formula; space group; method; highest polar LO phonon frequency [cm⁻¹]
monoclinic InSnF3; Cm, #8; r2SCAN and r2SCAN+rVV10; 479
Sr2BN2I; P21/m; r2SCAN; 1773
tetragonal Ba2TeF2; I4/mmm, #139; r2SCAN and r2SCAN+rVV10; 337
rhombohedral ScInSeS; R3m, #160; r2SCAN; 340
xenotime-type LuPO4; -; r2SCAN; 1192
rhombohedral ZnIn2GeO6; R3, #146; r2SCAN; 674
bixbyite Gd2O3; -; PBEsol; 568
tetragonal ordered ZnTe0.2Se0.8; I-4m2, #119; r2SCAN; 239